With r²SCAN+rVV10 with HSE06 band edges, we obtain for orthorhombic antimony trisulfide (100) covered by cubic zinc selenide (110), fit 2 a valence offset (film less substrate) of -0.156 eV and a conduction offset (film less substrate) of 0.401 eV.
Calculations on monoclinic Zn3Mo2O9(001) covered by trigonal lanthanum oxide (0001) with r²SCAN+rVV10 with HSE06 band edges yield a valence offset (film less substrate) of 0.319 eV and a conduction offset (film less substrate) of 1.19 eV.
With r²SCAN+rVV10 with HSE06 band edges, we obtain for orthorhombic Sr2SnS4(100) covered by cubic strontium chloride (110), fit 2 a valence offset (film less substrate) of -2.23 eV and a conduction offset (film less substrate) of 0.833 eV.
Calculations on R-3c PrAlO3(11-20) on Pnma GdAlO3(001) with r²SCAN+rVV10 with HSE06 band edges (remark: 4f levels left out) yield a valence offset (film less substrate) of -0.135 eV and a conduction offset (film less substrate) of -1.53 eV.
With r²SCAN+rVV10 with HSE06 band edges, we obtain for P-4m2 HgCdTe2(100) [zincblende (110)] on Im-3 IrP3(110) a valence offset (film less substrate) of -0.995 eV and a conduction offset (film less substrate) of -1.26 eV.
Calculations on X1-La2SiO5(100) covered by cubic manganese sulfide (100) with r²SCAN+rVV10 with HSE06 band edges yield a valence offset (film less substrate) of 2.37 eV and a conduction offset (film less substrate) of -1.05 eV.
Calculations on rhombohedral iridium trifluoride (01-12) covered by rhombohedral alumina(01-12), fit 3 with r²SCAN+rVV10 with HSE06 band edges yield a valence offset (film less substrate) of -2.24 eV and a conduction offset (film less substrate) of 2.72 eV.
Calculations on Fm-3m BaS(100) on Ia-3 Lu2O3(100) with r²SCAN+rVV10 with HSE06 band edges yield a valence offset (film less substrate) of 1.53 eV and a conduction offset (film less substrate) of -1.12 eV.
With r²SCAN+rVV10 with HSE06 band edges, we obtain for trigonal lanthanum oxide (0001) covered by cubic barium fluoride (111) a valence offset (film less substrate) of -3.45 eV and a conduction offset (film less substrate) of 0.114 eV.
With r²SCAN+rVV10 with HSE06 band edges, we obtain for wurtzite-derived Zn2PN3(100) covered by orthorhombic zinc silicon nitride (010) a valence offset (film less substrate) of 0.139 eV and a conduction offset (film less substrate) of 0.807 eV.
With r²SCAN+rVV10 with HSE06 band edges, we obtain for α-Li3N(10-10) covered by cubic sodium bromide (100) a valence offset (film less substrate) of -3.33 eV and a conduction offset (film less substrate) of 0.00187 eV.
Calculations on hexagonal SrIn2P2(0001) covered by cubic indium phosphide (111)B, fit 2 with r²SCAN+rVV10 with HSE06 band edges yield a valence offset (film less substrate) of -0.518 eV and a conduction offset (film less substrate) of -0.138 eV.
With r²SCAN+rVV10 with HSE06 band edges, we obtain for rhombohedral RbNdS2(10-14) covered by cubic sodium chloride (100) (remark: 4f levels left out) a valence offset (film less substrate) of -2.25 eV and a conduction offset (film less substrate) of 1.36 eV.
Calculations on cubic aluminum phosphide (110) covered by tetragonal magnesium fluoride (100) with r²SCAN+rVV10 with HSE06 band edges yield a valence offset (film less substrate) of -5.89 eV and a conduction offset (film less substrate) of 1.47 eV.
Calculations on Fm-3m MgO(100) on R-3m AgInO2(01-12) with r²SCAN+rVV10 with HSE06 band edges yield a valence offset (film less substrate) of -0.833 eV and a conduction offset (film less substrate) of 4.24 eV.
Calculations on cubic zinc aluminate (110) covered by cubic strontium fluoride (110) with r²SCAN+rVV10 with HSE06 band edges yield a valence offset (film less substrate) of -1.91 eV and a conduction offset (film less substrate) of 1.12 eV.
Calculations on trigonal Ge2As2Te5(0001) covered by α-GaGeTe(0001) with r²SCAN+rVV10 with HSE06 band edges yield a valence offset (film less substrate) of 0.0232 eV and a conduction offset (film less substrate) of 0.375 eV.
With r²SCAN+rVV10 with HSE06 band edges, we obtain for P42/mnm MgF2(100) on P212121 GeF2(011) a valence offset (film less substrate) of -3.95 eV and a conduction offset (film less substrate) of 0.536 eV.
Calculations on hexagonal silicon nitride (10-10) covered by cubic argon(100), fit 2 with r²SCAN+rVV10 with HSE06 band edges yield a valence offset (film less substrate) of -3.63 eV and a conduction offset (film less substrate) of 0.989 eV.
With r²SCAN+rVV10 with HSE06 band edges, we obtain for rhombohedral barium titanate (11-20) covered by rock-salt lithium fluoride (100) a valence offset (film less substrate) of -2.44 eV and a conduction offset (film less substrate) of 5.75 eV.
With r²SCAN+rVV10 with HSE06 band edges, we obtain for rhombohedral IGZO(11-20) covered by cubic beryllium sulfide (110) a valence offset (film less substrate) of 1.41 eV and a conduction offset (film less substrate) of 2.50 eV.
With r²SCAN+rVV10 with HSE06 band edges, we obtain for cubic copper(I) chloride (110) covered by cubic magnesium sulfide (100) a valence offset (film less substrate) of -0.924 eV and a conduction offset (film less substrate) of 0.547 eV.
Calculations on hexagonal potassium bismuthide (10-10) covered by α-Mg3Sb2(0001), fit 2 with r²SCAN+rVV10 with HSE06 band edges yield a valence offset (film less substrate) of -0.656 eV and a conduction offset (film less substrate) of -0.308 eV.
With r²SCAN+rVV10 with HSE06 band edges, we obtain for P-3m1 MgCl2(0001) on P42/nmc HfO2(101) a valence offset (film less substrate) of -1.25 eV and a conduction offset (film less substrate) of -0.552 eV.